DFT results

formula	space group	method	incompressibility [GPa]
La$_2$Zn$_2$SiGe	C222$_1$	DFT-PBEsol	80